Simulation summary

Calculations on rhombohedral SrThI6 [#148] with DFT (PBEsol) yield a formation enthalpy of -1.58 eV atom⁻¹. With DFT (r2SCAN), we obtain for monoclinic ordered Sc0.6Al0.4N [#12] a formation enthalpy of -1.79 eV atom⁻¹.